FrCdCl$_3$ [Pm$\bar{3}$m], sheared by +0.75% between the [110] and [001] axes by r²SCAN -> static dielectric constant 9.8
ordered Ba$_{0.5}$Sr$_{0.5}$SnN$_2$ [I$\bar{4}$], uniaxial [110] strain of +1% by r²SCAN (remark: without LO-TO splitting) -> highest zone-center phonon frequency 674 cm⁻¹